PBEsol on HSE06 geometries run on HZO in Pc, no. 7, point defect Ag_{Hf}, polar orthorhombic phase, Hf and Zr in alternate (001) planes, charge -2, spin 1/2, about C1 symmetry, nucleus: Zr with 7 O at 2.05 to 2.24 Å, 3.44 Å from the atom with the most spin finished: net spin on the atom (in its Voronoi cell) = -0.001 electrons
RPBE//rev-vdW-DF2 run on elementary step SiH3N(CH3)2* → SiH2N(CH3)2* + H* on tetragonal MoSi2(112) (Si termination) with CO pre-adsorbed at 8.1 per nm², A = 1.24 nm² (remark: the surface itself rearranges; the layer rearranges into a lower form than its reference; the layer has a lower arrangement that the search missed; counts from the reactant's rearranged layer; the top may be too high, as its layer is in a higher form than the reactant's; may include a further rebuilding of the surface; only an estimate, as no saddle converged; the reactant is unbound in this method, so this means little) finished: activation barrier from the adsorbed reactant = 1.03 eV
PBEsol run on layered hexagonal AlN co-doped with 8.33 cat% Sr and 8.33 cat% Sn, held flat, zero pressure, one Al40Sr4Sn4N48 SQS (remark: not checked against measurements) finished: energy relative to the wurtzite phase = 263.1 meV per formula unit
r2SCAN with HSE06 band edges run on InAl3P4 in P-43m, no. 215, point defect C_{P}, ordered alloy, under the most favorable growth conditions for the defect, Δμ_C = 0 eV and Δμ_P = -0.76 eV relative to the elemental phases (remark: not checked against measurements) finished: formation energy with Fermi level at valence band top (charge -1) = 2.79 eV, formation energy with Fermi level in mid gap = 1.59 eV
ωB97M-V/SMD//B3LYP-D4 run on cleavage of the Si–N bond by aqueous OH⁻ in the SiF3-N(CH3)2 cluster model of SiCN, 3 added explicit waters, c(etchant) = 1 mol/L, along the associative path (remark: this method missed its lab check) finished: Gibbs energy of the reactant complex relative to the separated reactants (25 °C) = 35.4 kJ/mol, Gibbs energy of the first transition state relative to the separated reactants (Si-O forms and H transfer, 25 °C) = 42.6 kJ/mol, Gibbs energy of the first intermediate relative to the separated reactants (adduct, 25 °C) = -54.2 kJ/mol, Gibbs energy of the second transition state relative to the separated reactants (H transfer, 25 °C) = -40.1 kJ/mol, Gibbs energy of the second intermediate relative to the separated reactants (adduct, 25 °C) = -56.9 kJ/mol, Gibbs energy of the third transition state relative to the separated reactants (2 H transfers, 25 °C) = -51.1 kJ/mol
HSE06 run on polar orthorhombic hafnium oxide in Pca21, no. 29, point defect Ta_{Hf}, charge -1, spin 1, about C1 symmetry, nucleus: O with 3 Hf at 2.14 to 2.20 Å and 1 Ta at 2.17 Å, 2.17 Å from the atom with the most spin (remark: the electron may be partly the host's own) finished: principal ¹⁷O hyperfine value (smallest in size) = -0.51 MHz, principal ¹⁷O hyperfine value (middle in size) = 1.07 MHz, principal ¹⁷O hyperfine value (largest in size) = 4.51 MHz, core-polarization part of the isotropic ¹⁷O hyperfine coupling = 0.91 MHz
r2SCAN with semicore states run on a-In–Ga–Zn–O with cation ratio In:Ga:Zn = 1:4:1, O atom (bonded to 1 In, 1 Ga and 1 Zn at 1.86 to 2.06 Å), quenched sample no. 7, free of defects (remark: such values missed their lab check; a learned potential made the glass; the sign means little, as η is near 1) finished: quadrupole coupling C_Q of ¹⁷O = 3.91 MHz
RPBE ΔSCF on r2SCAN+rVV10 geometries run on Cu(100) (clean surface), Cl atom (in Cl2HSi; bonded to Si, and to Cu of the surface) of reacted SiHCl3 (split into Cl2HSi (on Cu) and Cl (on Cu)), coverage = 0.99/nm2 (remark: not checked against measurements; other products may be lower) finished: core-level Cl 2p3/2 binding-energy shift (relative to Cl bonded to Si in gaseous SiHCl3, after adding the adsorbate-free surface's work function) = -3.17 eV
PBEsol on r2SCAN+rVV10 geometries run on perovskite SrHfO3:In,Nb (1 In_Hf + 1 Nb_Hf per 8 f.u.), stress-free P-1 structure, most stable ordering found, pseudocubic frame with a ≤ b ≤ c (remark: this method missed its lab check) finished: optical permittivity along a = 4.53, optical permittivity along b = 4.56, optical permittivity along c = 4.53
r2SCAN with half a core hole run on amorphous oxide of Ga and Zn in the atomic ratio 1:2, O atom (neighbours Zn at 1.90 Å (which has 4 O), Ga at 1.97 Å (5 O), Zn at 2.02 Å (4 O), Zn at 2.24 Å (4 O)), pristine, quenched model 2, 1 eV broadening, energies calibrated against the measured ZnO peak (remark: not checked against measurements; a learned potential made the glass) finished: peak cross-section of the O K-edge absorption (1st of 2 peaks) = 1.21 Mb, peak cross-section of the O K-edge absorption (2nd of 2 peaks) = 0.59 Mb
transition-state theory on r2SCAN+rVV10 run on hydrogen-terminated Ge(001)-2×1 surface, reaction SnCl2(g) + H* → SnHCl2* (insertion in a surface bond) at a surface Sn atom next to Ge, surface supercell of 2.56 nm² (remark: not checked against measurements) finished: log10 of the rate of crossing the barrier in s⁻¹ (from the gas at 1 Torr, per free site, 300 °C) = -2.6, log10 of the rate of crossing the barrier in s⁻¹ (from the gas at 1 Torr, per free site, 400 °C) = -2.0, log10 of the rate of crossing the barrier in s⁻¹ (from the gas at 1 Torr, per free site, 500 °C) = -1.6, log10 of the rate constant of crossing the barrier in s⁻¹ (from the adsorbed state, 300 °C) = 2.3, log10 of the rate constant of crossing the barrier in s⁻¹ (from the adsorbed state, 400 °C) = 3.8, log10 of the rate constant of crossing the barrier in s⁻¹ (from the adsorbed state, 500 °C) = 5.0
optB88-vdW//rev-vdW-DF2 run on reaction Co(CH2CHCH2)(CO)3* → Co(CH2CHCH2)(CO)2* + CO* on Si-terminated CoSi2(111) precovered with 5.4 CH3 per nm², A = 1.49 nm² (remark: the same calculation in rev-vdW-DF2 missed its lab check on clean surfaces' barriers; the surface itself rearranges; only an estimate, as no saddle converged; it binds differently on the clean surface) finished: energy of the transition state less that on the clean surface, both relative to the gas = -0.47 eV
r²SCAN run on cubic calcium fluoride, point defect O_{F}, net magnetization 0 μB (q = +1), 1 μB (q = 0) (remark: one vibration describes it poorly; from an extrapolated curve; such values missed their lab check) finished: Huang Rhys factor (charge +1, from the geometry of charge 0) = 48
HISS run on O vacancy near the interface of Hf0.5Zr0.5O2/SiO2 on Si(001), 2.6 Å into the amorphous SiO2 from interface 4, the lower (001) face of Si against SiO2, at a site bonded to 2 Si, Fermi level at the VBM of Si, against O2 molecules (remark: one site in one model; not converged with the cell's size; not checked against measurements) finished: formation energy (charge +1) = 6.79 eV
transition-state theory with Eckart tunneling on ωB97M-V//ωB97X-D3(BJ) run on gas-phase protolysis Mo(CH2CHCH2)Cp(CO)2 + HN(CH3)2 → Mo(N(CH3)2)Cp(CO)2 + CH3CHCH2 (remark: this method missed its lab check on rates) finished: log10 of the rate constant in cm³ molecule⁻¹ s⁻¹ (100 °C, high-pressure limit) = -30.8, log10 of the rate constant in cm³ molecule⁻¹ s⁻¹ (200 °C, high-pressure limit) = -27.6, log10 of the rate constant in cm³ molecule⁻¹ s⁻¹ (300 °C, high-pressure limit) = -25.4, log10 of the rate constant in cm³ molecule⁻¹ s⁻¹ (400 °C, high-pressure limit) = -23.8
HSE06 run on an O vacancy with added NH near the interface of amorphous HfO2 on amorphous In2O3, 1.0 Å into the amorphous HfO2 from interface 1 (remark: one site in one model; shallow levels aren't counted; the passivant doesn't stay bonded at the defect; the defect moves or rebonds away from this site; a nearby site is lower; a lower state of another sort isn't counted; includes a wider rearrangement of the stack; a more oxidized form may be more stable; its depth differs with its charge) finished: stable charge with the Fermi level at the VBM of amorphous In2O3 = 6 e